RhCu5 [R32]; DFT (r2SCAN); volume 12.0 Å³ per atom
monoclinic CdPuCl6 [C2/m, no. 12]; r2SCAN+rVV10; volume 27.4 Å³ per atom